At the r²SCAN level, an O atom (bonded to 2 In and 1 Zn; 2.61 Å from the defect) at interstitial H (charge -1; as H on metal; nearest metals Zn at 1.7 Å, In at 1.9 Å, In at 3.1 Å, Zn at 3.2 Å and In at 3.2 Å) in amorphous In-Ga-Zn oxide (In:Ga:Zn = 4:1:1) (remark: not checked against measurements; a learned potential made the glass; usually not the lowest form at this charge; without the cell's charged background, about 0.2 eV higher per unit of positive charge; with the core hole its sign may differ) shows an initial-state O 1s binding-energy shift (relative to its element's mean in the defect-free film) of -0.12 eV and an initial-state O 1s binding-energy shift (relative to the same atom without the defect) of -0.10 eV.
According to DD-RSH-CAM, Pt on Ta's site in B-Ta2O5 (C2/c) (remark: spin-orbit coupling matters here, and is left out; less sure for a partly filled d or f shell; a charge may not be stable) has a transition level above valence band (-3/-4) of 5.19 eV and a transition level below conduction band (-3/-4) of 0.45 eV.
According to B3LYP-D4/C-PCM with 12 explicit outer waters, aqueous [Ru(HO2)2(H2O)4]²⁺ (octahedral, triplet, ligand bound by 2 O, protonated at O ×2; ligand, in any protonation state: peroxide) (remark: a ligand is largely a radical, so the oxidation state is only formal) has a mean bond length from Ru to the ligand's O of 1.905 Å, a mean bond length from Ru to water of 2.068 Å, a number of hydrogen bonds donated to the outer waters of 9 and a number of hydrogen bonds accepted from the outer waters of 1.
According to r2SCAN+rVV10, GaAs (110) surface, bare before adsorption, with 3.0 × 10¹⁴ H atoms/cm² adsorbed (1.35 nm² cell) (remark: this method missed its lab check on level shifts) has a highest occupied level of the slab's upper half (relative to vacuum) of -5.10 eV and a lowest unoccupied level of the slab's upper half (relative to vacuum) of -3.91 eV.
At the r2SCAN on HSE06 geometries level, a Mn atom occupying a Ti lattice site (Mn_{Ti}) in anatase (TiO2) (charge -1, spin 2, about D2d symmetry, nucleus: O with 2 Ti at 1.85 to 1.92 Å and 1 Mn at 2.02 Å, 2.02 Å from the atom with the most spin, mean of 4 alike) (remark: in a test radical the isotropic part was over 25% off the all-electron value) shows an isotropic ¹⁷O hyperfine coupling a of -11.4 MHz and an axial ¹⁷O hyperfine coupling b (A∥ = a + 2b) of -0.57 MHz.
According to r2SCAN+rVV10 on rev-vdW-DF2 geometries, an ordered monolayer of the phosphonic acid C18H39O3P (R-PO(OH)2 → RPO3* + H2, R = octadecyl) on pristine NiAl(110) (4.33 molecules per nm², 1 per cell) (remark: not checked against measurements) has a reaction energy per molecule (from the uncoated surface and the gas, negative if favourable) of -3.66 eV and a work function of the uncoated surface of 4.90 eV.
According to r2SCAN on r2SCAN+rVV10 geometries, a surface N atom (bonded to 3 Ga, and to Si of the adsorbate; 0.2 Å above the adsorbate-free surface's top heavy atom) beside intact adsorbed Si2Cl6 on bare GaN(10-10) (coverage 1.01 per nm²) (remark: partly dissociated, with a bond stretched by over 18%; at best metastable, as a reacted form is lower) has a Bader charge of N (ground state) of -1.83 e and a Bader charge of N (with the core hole, counting its charge) of -1.49 e.
At the HSE06 level, a Ga–Ga defect pair (Ga_{Al}–Ga_{Al}) in alpha-Al2O3 (R-3c, #167) (charge -1, spin 1/2, about C1 symmetry, nucleus: Ga with 6 O at 1.86 to 2.12 Å, part of the defect, 2.85 Å from the atom with the most spin) (remark: this charge is never the stable one) shows a quadrupole coupling eQVzz/h of ⁶⁹Ga of 10.1 MHz, a field-gradient asymmetry η of 0.44, a net spin on the atom (in its Voronoi cell) of 0.001 electrons, a net s spin on the atom (in its PAW sphere) of 0.001 electrons, a net p spin on the atom (in its PAW sphere) of -0.001 electrons and a net d spin on the atom (in its PAW sphere) of -0.001 electrons.
According to PBE0-D3(BJ) on a saddle from the learned potential OrbMol-v2, the gas-phase ligand exchange IrF6 + Al(N(CH3)2)3 → Ir(N(CH3)2)F5 + Al(N(CH3)2)2F (remark: not checked against measurements; DFT didn't confirm this saddle; strong spin-orbit coupling is left out) has a transition-state electronic energy relative to the separated reactants (quartet path, step 1 of 2) of -279.1 kJ/mol and a transition-state electronic energy relative to the separated reactants (quartet path, step 2 of 2) of -269.6 kJ/mol.
According to r²SCAN, a S–Ge defect pair (S_{Si}–Ge_{Si}) in Si-I (net spin 0 μB at charge +2 and 1 μB at charge +1) (remark: this method missed its lab check) has a transition level above valence band (+2/+1) of 0.21 eV and a transition level below conduction band (+2/+1) of 0.56 eV.
At the r2SCAN on HSE06 geometries level, a Mg–Hf defect pair (Mg_{Ga}–Hf_{Ga}) in beta-Ga2O3 (C2/m, #12) (charge +1, spin 1/2, on the Ga site with 6 O at a mean 2.00 Å and the Ga site with 6 O at a mean 2.00 Å, about C1 symmetry, nucleus: O with 2 Ga at 1.92 to 2.09 Å and 1 Mg at 2.12 Å, with the most spin) (remark: in a test radical the isotropic part was over 25% off the all-electron value) shows an isotropic ¹⁷O hyperfine coupling a of -89.6 MHz and an axial ¹⁷O hyperfine coupling b (A∥ = a + 2b) of -109 MHz.
At the r2SCAN on HSE06 geometries level, a Te atom occupying an O lattice site (Te_{O}) in c-In2O3 (charge +1, spin 1/2, about C1 symmetry, nucleus: In with 5 O at 2.08 to 2.28 Å and 1 Te at 3.06 Å, 3.06 Å from the atom with the most spin) (remark: this charge is never the stable one; the isotropic part lacks core polarization) shows an isotropic ¹¹⁵In hyperfine coupling a of 565 MHz and an axial ¹¹⁵In hyperfine coupling b (A∥ = a + 2b) of 23.5 MHz.